TiTaRe3 (Fmm2, No. 42), at 10 GPa by DFT (r2SCAN) => lattice constant a 3.091 Å, lattice constant b 4.469 Å, lattice constant c 21.68 Å, density 17.47 g/cm³, mean distance to the nearest neighbour 2.644 Å, shortest distance from Ta to its first shell of neighbours 2.702 Å
Sc5PtAu4 (P4/mmm, No. 123) by PET-OMat-S (machine-learned potential) => volume 19.4 Å³ per atom
Mn5Ge (P-62m) by RPA@r2SCAN => formation energy -0.04 eV per atom
CaSiS3 (Pm-3m, No. 221) by hybrid DFT (HSE06) => calculated band gap 0.00 eV
TiAu4 (Pnma) by DFT-PBEsol => formation energy -0.33 eV per atom
Sr2IrPt (R3m) by optB86b-vdW => density of states within about 0.2 eV of the Fermi level 0.852 states/eV per atom, mean Fermi velocity 2.854 10⁵ m/s
MgCdS2 (P4/mmm) by MACE-MPA-0 (machine-learned potential) => bulk modulus 76 GPa
Np2Rh2Al (P4/mbm, No. 127) by DFT (r2SCAN) => volume 20.1 Å³ per atom